intermetallic Zr2VW3 (space group No. 166) / DFT-PBE / calculated VBM–CBM gap 0.0 eV
Mn9Al (space group P21) / DFT-r2SCAN / formation energy per atom -0.1 eV/atom
C1 F1 La1 N2 (space group No. 63) / DFT-r2SCAN / calculated VBM–CBM gap 3.1 eV
sodium cadmium tin sulfide (Na2CdSnS4) (space group No. 82) / HSEsol / formation energy per atom -0.9 eV/atom